According to LDA + Landauer transport, Ni at the Σ5 (001) twist grain boundary in fcc Rh (substituting for Rh, 2.77 solute atoms per nm²) (remark: the same calculation in r2SCAN missed its lab check on pure metals' clean boundaries; what a magnetic solute adds depends strongly on the functional; the functionals differ on the solute's moment; may not be converged; its magnetic state is unsure) has a spin-up specific resistance of 0.922 fΩ m² and a spin-down resistance-area product of 0.922 fΩ m².